Bi4Nb2O11 (space group P-1), (010) surface, ending in BiO over O by r2SCAN meta-GGA -> mean tensile surface stress (τ11 + τ22)/2 0.3 N/m
monoclinic Cu2In2Se3S (space group C2), Cu vacancy (VCu) by HSE06 hybrid DFT -> acceptor level (0/-) above Ev 0.04 eV, acceptor level (0/-) below Ec 0.84 eV
triclinic K2U3O8(IO3)4(0 0 1) surface (space group P-1), terminated by OI (out of O3I) over 2 O (out of O3I) and I by r2SCAN meta-GGA -> surface relaxation Δz of the outer O atoms (relative to the slab center, outward positive) 0.34 Å, surface relaxation Δz of the outer I atoms (relative to the slab center, outward positive) 0.11 Å
monoclinic Ca2ScWO6(1 0 -1) surface (space group P21/c), terminated by O over O and O, from the bulk band edges by r²SCAN+U -> E_vac − E_CBM 2.7 eV
Hg2SeS (space group I-42d), (101) surface, ending in half a plane of Hg over Se by r²SCAN+rVV10 -> surface energy γ 0.4 J/m2
antifluorite potassium hexachloroplatinate(IV), O incorporated on the Cl sublattice (OCl), at the chemical potentials of the host's decomposition phases by r²SCAN+rVV10 with HSE06 band edges -> energy of defect formation with the Fermi level at the gap centre 1.73 eV
BaAlGe (space group P-6m2), neutral Al vacancy, Al-rich by r2SCAN meta-GGA -> E_form 0.8 eV
LaTmO3 (space group Pnma), La vacancy by HSE06 hybrid DFT (remark: 4f levels left out) -> transition level (+/-) above Ev 1.33 eV, transition level (+/-) below Ec 5.12 eV, transition level (-/3-) above Ev 1.53 eV, transition level (-/3-) below Ec 4.92 eV